According to vdW-DF2, Li4N2Zn (#166) has a computed minimum direct energy gap of 1.853 eV.